- AlYLa₂N (P4/mmm): DFT (LDA) (remark: doubtful: the cell and its end members may not have kept one structure) enthalpy of mixing ΔH_mix from the Pm-3m end members La₃AlN and Y₃AlN 36.16 meV atom⁻¹
- LaY2AlN (P4/mmm): DFT (r2SCAN) (remark: doubtful: the cell and its end members may not have kept one structure) enthalpy of mixing ΔH_mix from the Pm-3m end members La₃AlN and Y₃AlN 44.93 meV atom⁻¹